Compound; Symmetry; System; Theory; Result
LiCrVSe4; Imma, no. 74; -; r²SCAN+rVV10; net magnetic moment 0.58 μB per atom
CoScZrO5; Cc, no. 9; -; r²SCAN+U; "density 5.19 g/cm³; energy above competing phases 122 meV/atom"
Co5Ga8; P4/mmm; (211) surface; r2SCAN meta-GGA; surface energy 1.53 J/m²
HfB4O8; Pnma, no. 62; -; HSE06 hybrid DFT; "theoretical least direct gap 5.84 eV; density 5.45 g/cm³; energy above competing phases 35 meV/atom"
CaNiO2; C2/c, no. 15; -; r²SCAN+U; "largest atomic moment 1.69 μB; magnetisation 0.00 T; lead of parallel spins over the best other order -7 meV per magnetic atom"
AcFe2Ge2; C2/m, no. 12; -; r2SCAN meta-GGA; "shear modulus 47 GPa; Young's modulus 118 GPa"
Cu3B7O13Br; F-43c; -; HSE06 hybrid DFT; theoretical least direct gap 3.16 eV
MgReO3; P-1, no. 2; -; HSE06 hybrid DFT; theoretical band gap 2.90 eV
CaCSbF; Pm, no. 6; -; r2SCAN meta-GGA; formation energy -1.79 eV per atom
Cu11V4O16; P-4m2; -; r2SCAN meta-GGA; formation energy -1.40 eV per atom
InAl3O6; C2/c; -; HSE06 hybrid DFT; "theoretical least direct gap 5.16 eV; density 4.64 g/cm³"
NiPtS2; P41, no. 76; -; r²SCAN+rVV10; "density 8.42 g/cm³; energy above competing phases 20 meV/atom; cohesive energy 4.79 eV/atom"
Zr3Sb2O10; P-1; -; r2SCAN meta-GGA; bulk modulus 107 GPa
Ca3AsP; Pnma, no. 62; -; r2SCAN meta-GGA; "shear modulus 28 GPa; Young's modulus 71 GPa"
NiFeCrO4; Imma, no. 74; start: r²SCAN; DFT (r²SCAN); band gap of the r2SCAN run from which G0W0 starts 1.32 eV
SrCaMoO5; P212121, no. 19; -; r2SCAN meta-GGA; volume 13.2 Å³ per atom